Computed values

Crystal, Case, Method, Remark, IR intensity per cell with the field normal to the surface [km/mol]
α-cristobalite SiO2(101) with 4.9 single silanols per nm², "band of the O-H stretch of hydrogen-bonded OH bonded to Si (one mode per cell) at the reacting site before the step O-HfCl3* + H2Se → O-HfCl2(SeH)* + HCl (earlier: HfCl4 binds at O-H and loses Cl as HCl), 1.6 nm² cell", DFT (PBEsol), not checked against measurements, 140